r2SCAN on HSE06 geometries predicts that a hydrogen–hydrogen defect pair (Hᵢ–Hᵢ) in rutile (titanium dioxide) (charge +1, spin 1/2, about C1 symmetry, nucleus: Ti with 6 O at 1.87 to 2.03 Å, 2.87 Å from the atom with the most spin) (remark: not checked against measurements; this charge is never the stable one) has a nuclear quadrupole coupling constant CQ of ⁴⁷Ti of 17.8 MHz.